First-principles data

Task: estimate the B2GP-PLYP-D3(BJ)//ωB97X-D3(BJ) result for gaseous Mo(iPrCp)2H2 (name: dihydridobis(isopropylcyclopentadienyl)molybdenum) (remark: not checked against measurements).
Answer: vertical ionization potential 6.14 eV and IP_ad 5.98 eV

Q: What does transition-state theory on HSE06-D3(BJ)//r2SCAN+rVV10 give for the reaction Si(nPr)Cl3 → Si(nPr)Cl2* + Cl* (Si(nPr)Cl3 = trichloro(propyl)silane) on amorphous Al2O3 with 7.2 OH per nm² (1.11 nm² cell, gas at 10 Pa) (remark: r2SCAN+rVV10 missed its lab check on sticking probabilities; includes a surface proton's move; one patch of a glass that a learned potential made; the slab has a lower form; with estimated vibrations)?
A: The log k (base 10, k in s⁻¹) for the surface reaction from the adsorbed state at 250 °C is 4.1.

Q: What does r2SCAN+rVV10 give for one Pd atom on free-standing single-layer h-BN with one missing B atom, under 4% biaxial tensile strain (adsorption site, 71-atom periodic sheet)?
A: The highest occupied molecular orbital (HOMO) energy with respect to the vacuum on the atom's side of the sheet is -4.84 eV and the lowest unoccupied molecular orbital (LUMO) energy with respect to the vacuum on the atom's side of the sheet is -4.39 eV.

Q: What does r2SCAN give for an O atom (bonded to 1 Ga and 2 Zn; 3.57 Å from the defect) at interstitial H (charge -1; as a hydroxyl; nearest metals Zn at 2.4 Å, Zn at 2.6 Å, Zn at 2.6 Å, Ga at 2.7 Å and In at 2.7 Å) in amorphous In-Ga-Zn oxide (In:Ga:Zn = 1:1:4) (remark: such values missed their lab check; a learned potential made the glass; the structure isn't a minimum in HSE06; it may ionize in a larger cell; metals trap two of the electrons, and in HSE06 such forms are almost never as stable as charge +1)?
A: The ¹⁷O NMR quadrupolar coupling parameter C_Q is 4.91 MHz and the η (EFG) is 0.79.

Task: estimate the HSE06 result for Li on Zn's site in InGaZnO4 (P2/m) (Ga and Zn ordered in rows, charge 0, spin 1/2, about C1 symmetry, nucleus: Zn with 4 O at 1.97 to 2.03 Å, 2.03 Å from the atom with the most spin).
Answer: CQ(⁶⁷Zn) 13.4 MHz, quadrupole asymmetry parameter 0.41, net unpaired spin inside the atomic Voronoi polyhedron -0.001 electrons, net s-electron spin within the atom's projector augmented-wave sphere -0.004 electrons, integrated p spin density inside the atomic PAW sphere -0.005 electrons and d-projected spin magnetization within the atom's PAW sphere 0.007 electrons

Task: estimate the ωB97X-D3(BJ) result for the insertion channel of the gas-phase SiH₂ + Pt(CH₃)₂(CO)₂ reaction leading to Pt(SiH₂CH₃)(CH₃)(CO)₂.
Answer: reacting Pt-C bond length in reactant 1 2.09 Å, BO_Mayer(Pt–C) of the reacting bond in reactant 1 0.88 and Hirshfeld charge q_Pt in reactant 1 0.27 e

Task: estimate the r2SCAN-D4//ωB97X-D3(BJ) result for the gas-phase oxidative addition Ru(C2H5)Cp(CO) + CH4 → RuH(C2H5)(CH3)Cp(CO) (remark: the same calculation in ωB97M-V missed its lab check on activation energies; a lower saddle may exist).
Answer: H(TS) − ΣH(isolated starting reactants) at 298 K for step 1 of 2 on the singlet path 54.5 kJ mol⁻¹

Q: What does RPBE//rev-vdW-DF2 give for the reaction Rh(acac)(CO)2* → Rh(acac)(CO)* + CO* on Rh(111) precovered with 23.5 B per nm² (1.57 nm² cell, acac: acetylacetonate) (remark: the surface itself rearranges; the layer has a lower arrangement that the search missed; the search may have missed a lower arrangement of the layer; only an estimate, as no saddle converged)?
A: The ETS − EIS, with the adsorbed reactant as initial state is 0.86 eV.

Q: What does r2SCAN give for an O atom (bonded to 4 In; 3.76 Å from the defect) at an O vacancy (charge 0; the missing O was bonded to 3 In; nearest metals In at 1.7 Å, In at 2.0 Å, In at 2.6 Å, Zn at 3.3 Å and In at 3.6 Å) in amorphous In-Ga-Zn oxide (In:Ga:Zn = 3:1:1) (remark: such values missed their lab check; a learned potential made the glass)?
A: The ¹⁷O NMR quadrupolar coupling parameter C_Q is -2.51 MHz and the η (EFG) is 0.89.

Q: What does r2SCAN+rVV10 give for one H2O molecule on free-standing monolayer h-BN with a ten-atom hole (two fused rings) whose 8 rim atoms each carry one H (at the permeation transition state, relaxed defect with two inequivalent sides, one labeled upper) (remark: the molecule can also react with the sheet)?
A: The height of its centre of mass above the sheet's mid-plane is -0.31 Å, the in-plane c.m. offset from the middle of the defect is 0.24 Å, the acute angle between the line from the molecule's O to the mean of its H and the sheet's normal is 46 degrees, the molecular Bader charge is 0.00 e, the minimum distance between O of the molecule and H of the sheet is 2.09 Å and the shortest distance from the molecule's H to the sheet's H is 2.08 Å.

Q: What does r2SCAN+rVV10 give for a shorted capacitor of tetragonal (P4mm) PbTiO3 (001) between Ni-ended NiAl(001) electrodes (17 cation planes thick, ending in PbO, CsCl-type NiAl strained to fit the film, abrupt single-domain model) (remark: not checked against measurements)?
A: The out-of-plane electric field Ez inside the film (negative if antiparallel to P) is -2.0 MV/cm.

Task: estimate the ωB97X-D3(BJ) result for gaseous BCl2(Me-amd) (name: dichloro(N,N'-dimethylacetamidinato)borane).
Answer: energy of zero-point vibrations 3.805 eV

Task: estimate the PBE0-D3(BJ)//ωB97X-D3(BJ) result for gaseous ZnH(NEtMe) (name: (ethylmethylamido)hydridozinc) (remark: not checked against measurements; the ion is at best metastable).
Answer: electron affinity E(optimized neutral) − E(optimized anion) -0.21 eV and anion vertical electron detachment energy (VEDE) 0.61 eV

Task: estimate the rev-vdW-DF2 result for adsorbed CCH₂CH₂CCCH₂CHC on Ru(0001).
Answer: d_min(C–Ru), adsorbate C to surface Ru 1.96 Å and d_max(C-C) within the adsorbate 1.54 Å

Task: estimate the transition-state theory on optB88-vdW//r2SCAN+rVV10 result for the reaction Hf(NMe2)4 → HfC8H24N4(H)* (in which the surface's O-H bond parts, with what it took from the surface in brackets; Hf(NMe2)4 = tetrakis(dimethylamido)hafnium) at a full inhibitor layer of butanethiol (bound by BuSH + OH* → C4H9S* + H2O; 3.3 per nm²) on a-HfO₂ (6.7 OH/nm²) (A = 1.19 nm², P = 10 Pa) (remark: not checked against measurements; one patch of a glass that a learned potential made; the product can fall back, so it assumes a further step that takes 1 s; with estimated vibrations).
Answer: log10 of the site-normalised net rate (s⁻¹) at 150 °C, parallel reactions not considered -0.8, log10 of the site-normalised net rate (s⁻¹) at 250 °C, parallel reactions not considered -4.7 and log10 of the site-normalised net rate (s⁻¹) at 350 °C, parallel reactions not considered -7.2

Q: What does HSE06 on r2SCAN geometries give for an O atom (bonded to 3 In and 1 Ga; 3.43 Å from the defect) at interstitial H (charge +1; as a hydroxyl; nearest metals Zn at 2.4 Å, Ga at 2.5 Å, In at 2.6 Å, In at 2.9 Å and Ga at 3.0 Å) in amorphous In-Ga-Zn oxide (In:Ga:Zn = 3:2:1) (remark: such values missed their lab check; a learned potential made the glass)?
A: The ¹⁷O NMR quadrupolar coupling parameter C_Q is -2.65 MHz.

Q: What does rev-vdW-DF2 give for the band of the O-H stretch of OH bonded to three La (8 modes per cell) on hydroxylated h-La₂O₃(0001) (10.0 OH nm⁻²) (in-plane cell area of 1.2 nm²) (remark: not checked against measurements; one of several forms of this termination)?
A: The per-cell infrared absorption intensity for light polarized normal to the surface is 46 km/mol.

Task: estimate the r2SCAN+rVV10 result for a C atom (in C4F6; bonded to F and 2 C, and to Si of the surface) of reacted hexafluorobutadiene (turned into C5H3F6 (with CH3 from the slab, on Si)) on α-cristobalite SiO2(101) with 2.4 OSiMe3 and 2.4 OH per nm² (coverage 0.61 per nm²) (remark: one of several forms of this termination; other products may be lower).
Answer: bonded C–F distance 1.42 Å, smallest bonded C–C distance 1.49 Å, longest C–C bond length 1.53 Å, adsorbate–surface C–Si bond length 1.97 Å and height z (z = 0 at the top heavy atom of the adsorbate-free surface) -1.0 Å

Task: estimate the transition-state theory on r2SCAN+rVV10 result for the reaction NMe3 → C3H8N* + H* (by C-H scission; NMe3 = trimethylamine) on clean Cu(111) (A = 0.88 nm², P = 10 Pa) (remark: this method missed its lab check on sticking probabilities; assumes that the H is carried off).
Answer: log10 of the site-normalised net rate (s⁻¹) at 150 °C, parallel reactions not considered 0.2, log10 of the site-normalised net rate (s⁻¹) at 250 °C, parallel reactions not considered 0.4, log10 of the site-normalised net rate (s⁻¹) at 350 °C, parallel reactions not considered 0.6 and log10 of the site-normalised net rate (s⁻¹) at 450 °C, parallel reactions not considered 0.7

Q: What does ωB97X-D3(BJ) give for gaseous Ti(SiH3)Cl3⁺ (doublet, rearranged, cation of: trichloro(silyl)titanium)?
A: The energy of zero-point vibrations is 0.846 eV, the lowest harmonic vibrational frequency is 36 cm-1 and the highest harmonic frequency ω_max is 2386 cm-1.

Q: What does CCSD(T)//ωB97X-D3(BJ) give for gaseous BCl2(OiPr) (name: dichloro(isopropoxy)borane) (remark: not checked against measurements; the ion is at best metastable; a dipole-bound anion wouldn't show in this basis)?
A: The electron affinity E(optimized neutral) − E(optimized anion) is -0.30 eV.

Q: What does r2SCAN+rVV10 give for the etch step (*Ge)(*GeH)2GeH + HF(g) + NH3(g) → (*Ge)(*GeH)2GeF + H2(g) + NH3(g) (HF replacing H, with NH3 as the proton's relay) on Ge(110) with a single hydrogen atom chemisorbed on each first-layer germanium atom (simulation cell of 1.36 nm²)?
A: The zero-point energy correction to the barrier relative to the adsorbed reactant is -0.09 eV, the transition-state ZPVE relative to that of the separated reactants is 0.06 eV, the vibrational zero-point term in the energy of co-adsorption of both unreacted molecules is 0.15 eV and the ZPVE term in ΔEr (sep. reactants → sep. products) is -0.12 eV.

Q: What does CCSD(T)//ωB97X-D3(BJ) give for the gas-phase formation of Ga(SiHCl₂)(CH₃)₂ and CH₄ from Ga(CH₃)₃ and SiH₂Cl₂ by silylation (remark: not checked against measurements)?
A: The ΔrH(298 K) is -25.5 kJ mol⁻¹.

Task: estimate the one-shot HSE06 on r2SCAN+rVV10 orbitals and geometries result for an unsupported 6-cation-layer HfO₂ (-111) slab cleaved from the monoclinic P21/c phase (bare, doped with 1 Al for Hf and 1 interstitial H per 44 Å² cell, dopants in the middle layers) (remark: not checked against measurements; the k-mesh can miss a band edge).
Answer: ionisation potential referenced to the higher of the two faces' vacuum levels 7.59 eV, IE (lower-E_vac face) 7.34 eV, electron affinity of the surface with the higher vacuum level 2.39 eV, electron affinity of the surface with the lower vacuum level 2.14 eV and calculated band gap Eg (counting any surface states) 5.20 eV